r²SCAN+U gives monoclinic CoSn(PO4)2 (P21/m, No. 11) a sizes of spin moments (with spin-orbit coupling, Co) of 2.59 μB.

DFT (r2SCAN) gives monoclinic Ni2PdPt8 (C2/m, No. 12) a site moments (Ni) of 1.13 μB and a site moments (Pd) of 0.18 μB.

r²SCAN+rVV10 gives orthorhombic Ba2HfSe3S (Immm, No. 71) an elastic constant (C11) of 124 GPa, an elastic constant (C12) of 27.3 GPa, an elastic constant (C13) of 31.3 GPa, an elastic constant (C22) of 121 GPa, an elastic constant (C23) of 23.5 GPa and an elastic constant (C33) of 107 GPa.

Measurements on CuTa2O6 (phase not stated) find a band gap of 2.4 eV (approximate). hybrid DFT (HSE06) predicts that orthorhombic CuTa2O6 (Pmmm) has a calculated band gap of 3.14 eV.

r²SCAN+U predicts that monoclinic NaCeP4O12 (P21/c, No. 14) has an electrons per atom (filled shells, Ce 5d) of 1.0, a band centre from the valence band top (filled shells, Ce 5d) of -6.22 eV, an electrons per atom (filled shells, Ce 4f) of 1.2, a band centre from the valence band top (filled shells, Ce 4f) of -0.22 eV, an electrons per atom (filled shells, P 3p) of 1.0 and a band centre from the valence band top (filled shells, P 3p) of -7.66 eV.

DFT (r2SCAN) predicts that Sc3Co2Pt (P4/mmm) has a volume of 16.3 Å³/atom.

DFT (r2SCAN) predicts that Ca4GaSb (Pnma) has an energy above hull of 0.0 meV/atom, a cohesive energy of 3.03 eV/atom, a density of 3.19 g/cm³ and a formation energy with spin-orbit coupling of -0.746 eV/atom.

DFT (r2SCAN) gives rhombohedral Y2Hf3Zn2 (R3m, No. 160) a nearest neighbours (Hf–Zn) of 2.72 Å, a nearest neighbours (Hf–Hf) of 2.86 Å and a nearest neighbours (Y–Zn) of 2.96 Å.

DFT (r2SCAN) gives hexagonal Mg4Pd2GeSi (P-6m2, No. 187) a reflectance (450 nm) of 50 %, a reflectance (550 nm) of 55 %, a reflectance (633 nm) of 55 % and a reflectance (650 nm) of 55 %.

hybrid DFT (HSE06) predicts that trigonal SbB2O4F (P32, No. 145) has a calculated band gap of 5.68 eV.

DFT (r2SCAN) predicts that hexagonal Ca2PdIn3 (P63/mmc, No. 194) has a unscreened plasma energy of free electrons of 4.11 eV, a least unscreened plasma energy over polarisations of 3.79 eV, a lowest plasmon of 11.41 eV, a plasmonic quality −ε1/ε2 at 633 nm of 0.59, a sunlight absorbed by an opaque piece of 37 % and a daylight through a 10 nm film of 32 %.

DFT (r2SCAN) gives YZnAl3 (I4mm) an interband ε2 (0.5 eV) of 72, an interband ε2 (0.75 eV) of 50, an interband ε2 (1 eV) of 33, an interband ε2 (1.25 eV) of 32, an interband ε2 (1.5 eV) of 32 and an interband ε2 (2 eV) of 28.